Simulation summary

Compound; Space group; System; Functional; Remark; Energy barrier for migration parallel to [010] [eV]; Upper limit on the migration energy for diffusion in all three dimensions [eV]; Energy of the highest solute–vacancy exchange transition state above the lowest-energy solute–vacancy pair [eV]
rhodium monosilicide (RhSi); Pnma; beryllium diffusion by exchange with a vacancy, substitutional on the Si site, paired with a Si vacancy, b < a < c setting; DFT (r2SCAN); "not checked against measurements; activation energies built on it missed their lab check"; 0.79; 1.68; 0.79